Calculated properties

At the LDA level, tetragonal Ca₄PSbO(100) (I4mm, No. 107) (6.8 Å film) shows an electron work function of 3.0 eV. According to PBE, the (100) surface of PtNiGeSi (P21) (14.6 Å film) has an electron work function of 4.7 eV. According to AM05, a film with its surfaces parallel to the (112̄0) planes of TaC (about 8 Å thick) has an electron work function of 3.5 eV. At the PBE level, orthorhombic Ru₂Si(001) (Pnma, No. 62) (7.4 Å film) shows an electron work function of 4.5 eV. According to PBEsol, orthorhombic TiSi(010) (Cmmm, No. 65) (6.2 Å film) has an electron work function of 3.7 eV. At the r2SCAN level, tetragonal Ga₃Fe(001) (P4₂/mnm, No. 136) (9.9 Å film) (remark: doubtful) shows an electron work function of 4.7 eV. According to LDA, a two-dimensional (2D) nanosheet of hexagonal MoSeTe (P6₃mc, No. 186) (4 layers) (remark: doubtful) has an electron work function of 3.6 eV. According to PBEsol, monoclinic Cd₂Au₃(001) (C2/m, No. 12) (4.7 Å film) has an electron work function of 4.3 eV. At the PBEsol level, orthorhombic CoP(001) (Pnma, No. 62) (10.9 Å film) shows an electron work function of 5.1 eV. According to r2SCAN, tetragonal CoFe₂Mn(110) (P4mm, No. 99) (5.9 Å film) (remark: doubtful) has an electron work function of 4.8 eV. According to r2SCAN, hcp Mn(0001) (12.0 Å film) (remark: doubtful) has an electron work function of 5.0 eV. Measurements on Mn (bcc) find a work function of 4.1 eV. At the PBE level, the (010) surface of TiTaSi4 (Amm2) (5.3 Å film) shows an electron work function of 4.6 eV. At the r2SCAN level, a film with its surfaces parallel to the (001) planes of Al₂Co (about 8 Å thick, with Ru for the outermost Al) (remark: doubtful) shows an electron work function of 4.1 eV. At the LDA level, AlB2-type ZrB₂(112̄0) (7.9 Å film) shows an electron work function of 4.2 eV. In experiments on ZrB2 (P6/mmm), the work function is 3.67 eV (extrapolated to 0 K; increases linearly with temperature, thermionic emission). According to PBEsol, tetragonal RuNi(110) (P4/mmm, No. 123) (10.9 Å film) has an electron work function of 5.0 eV. At the PBE level, the (100) surface of MoRuN2 (Pnnm) (4.9 Å film) shows an electron work function of 4.8 eV.